| compound | symmetry | system | functional | remark | result |
|---|---|---|---|---|---|
| Al<sub>2</sub>O<sub>3</sub> film on the As-terminated In<sub>0.5</sub>Ga<sub>0.5</sub>As(001) substrate | - | As atom (bonded to 1 O at 1.79 Å, 1 Ga at 2.56 Å and 1 In at 2.70 Å; bonded to the added O; 0.9 Å into the In0.5Ga0.5As from the interface) at an As dangling bond (backed by one As, one Ga and one In) with O in place of the As (charge 0; 1.5 Å into the In0.5Ga0.5As from the interface) in a stack | HSE06 ΔSCF | atoms' shifts narrowly missed their lab check; one small model of the interface; the alloy is an ordered stand-in | As 3d core-level shift relative to the same atom in the defect-free structure 0.25 eV |
| zinc-blende GaAs | F-43m | Mg on Ga's site next to a vacancy of As, charge 0, atom: As with 3 Ga at 2.42 to 2.44 Å and 1 Mg at 2.60 Å, 2.6 Å from the defect | HSE06 ΔSCF on r2SCAN geometries | such values missed their lab check; one k-point can split like atoms by about 0.3 eV | As 3d core-level shift (CLS) referenced to the ideal bulk crystal -0.46 eV |